Simulation summary

crystal  space group  method  result
BaLaPdAu  Pmmn  r2SCAN+rVV10  formation energy per atom -0.75 eV atom⁻¹
Ti4N5  P-1  r²SCAN  volume 10.3 Å^3/atom